Calculated properties

Q: What does r²SCAN+rVV10 give for orthorhombic (NO<sub>2</sub>)SbF<sub>6</sub> in Cmmm?
A: The hole mass (along c) is 6.7 m_e, the hole mass (along a) is 7.2 m_e and the hole mass (along b) is 16 m_e.

Task: estimate the r²SCAN+rVV10 result for triclinic C<sub>12</sub>H<sub>14</sub>N<sub>4</sub>S<sub>2</sub> in P-1.
Answer: hole mass (at 7° from [1−11]) 0.97 m_e, hole mass (at 17° from a) 4.2 m_e and hole mass (at 10° from [1−1−1]) 14 m_e

Task: estimate the r²SCAN result for AgSiF5 in C2/c.
Answer: hole mass (along c) 28 m_e

Q: What does r²SCAN+rVV10 give for OsBr5 in P-1?
A: The hole mass (at 16° from b) is 2.1 m_e, the hole mass (at 26° from [110]) is 3.4 m_e and the hole mass (at 16° from the normal to the ab plane) is 5.5 m_e.

Q: What does r²SCAN give for MgScInS4 in Imma?
A: The hole mass (along a) is 0.94 m_e, the hole mass (along c) is 1.1 m_e and the hole mass (along b) is 1.1 m_e.

Q: What does r²SCAN give for K3LuSb2O6 in P-3m1?
A: The hole mass (in the ab plane) is 1.1 m_e and the hole mass (along c) is 1.6 m_e.

Q: What does r²SCAN+rVV10 give for SrCaZnAs2 in Cmc21?
A: The hole mass (along c) is 0.37 m_e, the hole mass (along a) is 0.46 m_e and the hole mass (along b) is 0.96 m_e.

Q: What does r²SCAN+rVV10 give for triclinic AgAu<sub>2</sub>F<sub>12</sub> in P-1?
A: The hole mass (at 12° from the normal to the bc plane) is 8.3 m_e and the hole mass (at 15° from the normal to the ab plane) is 15 m_e.

Q: What does r²SCAN+rVV10 give for monoclinic GaSbS<sub>3</sub> in P2<sub>1</sub>/c?
A: The hole mass (at 20° from [101]) is 0.95 m_e, the hole mass (along b) is 1.3 m_e and the hole mass (at 7° from [10−1]) is 1.6 m_e.

Q: What does r²SCAN give for Nb3O7F in Cmmm?
A: The hole mass (along c) is 1.4 m_e, the hole mass (along a) is 2.2 m_e and the hole mass (along b) is 5.6 m_e.

When ZnSnAs2 (I-42d) is measured, the hole mass is 0.35 m_e and the hole mass is 0.5 m_e (preliminary value).
Q: What does r²SCAN+rVV10 give for chalcopyrite ZnSnAs2 in I-42d?
A: The hole mass (in the ab plane) is 0.36 m_e and the hole mass (along c) is 0.37 m_e.

Q: What does r²SCAN+rVV10 give for C28H22Cl4O4 in P-1?
A: The hole mass (at 14° from a) is 0.47 m_e, the hole mass (at 14° from [101]) is 5.7 m_e and the hole mass (normal to the ac plane) is 50 m_e.

Task: estimate the r²SCAN+rVV10 result for monoclinic PtSnSe<sub>4</sub> in C2/m.
Answer: hole mass (at 5° from the normal to the bc plane) 0.19 m_e, hole mass (at 5° from c) 0.99 m_e and hole mass (along b) 1.2 m_e

Q: What does r²SCAN+rVV10 give for monoclinic Ba<sub>6</sub>PN<sub>2</sub>F<sub>3</sub> in C2/m?
A: The hole mass (along a) is 3.5 m_e, the hole mass (along b) is 7.5 m_e and the hole mass (normal to the ab plane) is 17 m_e.

Q: What does r²SCAN give for orthorhombic Sc<sub>3</sub>AlC<sub>3</sub> in Pnma?
A: The hole mass (along b) is 0.22 m_e, the hole mass (along a) is 2.8 m_e and the hole mass (along c) is 5.2 m_e.

Q: What does r²SCAN give for Na2PbPa2O7 in Imm2?
A: The hole mass (along c) is 0.56 m_e, the hole mass (along a) is 4.2 m_e and the hole mass (along b) is 25 m_e.

Q: What does r²SCAN+rVV10 give for rhombohedral Rb<sub>4</sub>ScPu<sub>3</sub>S<sub>8</sub> in R-3m?
A: The hole mass (in the ab plane) is 37 m_e.

Q: What does r²SCAN give for SrY2PtO6 in P21/c?
A: The hole mass (at 3° from a) is 1.5 m_e, the hole mass (along b) is 4.5 m_e and the hole mass (at 3° from the normal to the ab plane) is 7.7 m_e.

Task: estimate the r²SCAN result for Gd3O4Cl in Cmcm.
Answer: hole mass (along b) 2.5 m_e, hole mass (along a) 2.6 m_e and hole mass (along c) 7.9 m_e

Task: estimate the r²SCAN result for monoclinic Na<sub>2</sub>Ag<sub>2</sub>CuCl<sub>6</sub> in C2/m.
Answer: hole mass (at 9° from the normal to the ab plane) 1.5 m_e, hole mass (along b) 1.7 m_e and hole mass (at 9° from a) 16 m_e

Task: estimate the r²SCAN+rVV10 result for triclinic C<sub>15</sub>H<sub>19</sub>NO<sub>2</sub> in P-1.
Answer: hole mass (at 11° from the normal to the ac plane) 5.8 m_e and hole mass (at 6° from [101]) 16 m_e

Q: What does r²SCAN+rVV10 give for C8H5NO2 in P-1?
A: The hole mass (at 5° from [11−1]) is 1.2 m_e, the hole mass (at 8° from a) is 8.8 m_e and the hole mass (at 29° from the normal to the ac plane) is 42 m_e.

Task: estimate the r²SCAN result for monoclinic Ba<sub>5</sub>SiO<sub>4</sub>Cl<sub>6</sub> in C2/c.
Answer: hole mass (at 5° from c) 3.6 m_e, hole mass (along b) 11 m_e and hole mass (at 5° from the normal to the bc plane) 25 m_e

Task: estimate the r²SCAN+U result for monoclinic CuNiO<sub>2</sub> in C2/m.
Answer: hole mass (at 14° from the normal to the bc plane) 0.94 m_e, hole mass (at 14° from c) 2.7 m_e and hole mass (along b) 2.8 m_e